RPBE gives a single Hf adatom on W(110) (remark: the same calculation in r2SCAN+rVV10 missed its lab check on metal adatoms) an E$_b$ of the adatom relative to the free atom (negative = bound) of -5.883 eV.

RPBE gives a Ga adatom on Ir(100) (remark: the same calculation in r2SCAN+rVV10 missed its lab check on metal adatoms) an E$_b$ of the adatom relative to the free atom (negative = bound) of -4.076 eV.